| crystal | symmetry | method | lowest zone-centre optic mode frequency (negative when imaginary) [cm-1] |
|---|---|---|---|
| HfNb2WP4 | Pmm2 | DFT-PBEsol | 77.70 |